Simulation summary

We ran transition-state theory on HSE06-D3(BJ)//r2SCAN+rVV10 on the reaction O-H* + Ru(tmm)(CO)3 → O-Ru(CO)3(tmm·H)* (Ru(tmm)(CO)3 = tricarbonyl(trimethylenemethane)ruthenium) at a full inhibitor layer of benzotriazole (bound by benzotriazole + OH* → C6H4N3* + H2O; 2.1 per nm²) on amorphous SiO2 with 4.1 OH per nm² (1.45 nm² cell, gas at 10 Pa) (remark: not checked against measurements; one patch of a glass that a learned potential made; the product can fall back, so it assumes a further step that takes 1 s; the slab has a lower form; with estimated vibrations) and found that its log10 of the net rate per site in s⁻¹ at 150 °C, ignoring competing reactions is -10.1, its log10 of the net rate per site in s⁻¹ at 250 °C, ignoring competing reactions is -9.2 and its log10 of the net rate per site in s⁻¹ at 350 °C, ignoring competing reactions is -10.0.